Task: estimate the DFT-PBEsol result for the band of the torsion of CH3 bonded to C (one mode per cell) at the reacting site after the step O-HfCl3* + tBuOH → O-HfCl2(OtBu)* + HCl (earlier: HfCl4 binds at O-H and loses Cl as HCl) on hydroxylated α-cristobalite SiO₂(101) (single silanols, 4.9 OH/nm²) (A_cell = 1.6 nm²) (remark: not checked against measurements; the product may have lower forms; rough, from few k-points).
Answer: infrared intensity per cell, sum of the two in-plane polarizations 0.6 km/mol